Simulation summary

Q: What does r2SCAN give for a free-standing (110) nanofilm (thickness 2.23 nm) of molybdenum (Mo) (Im-3m) (thickness of 10 atomic planes) (remark: this method missed its lab check on elements' work functions)?
A: The WF is 4.57 eV.

Task: estimate the rev-vdW-DF2 result for an adlayer of AlCl on Ru(0001) (1.02 nm² cell) (remark: at best metastable in rev-vdW-DF2; lies above a mixture of thinner and denser layers in rev-vdW-DF2).
Answer: φ (coverage 10.8 nm⁻²) 5.37 eV and mean Bader charge per adsorbate at 10.8 per nm² 1.04 e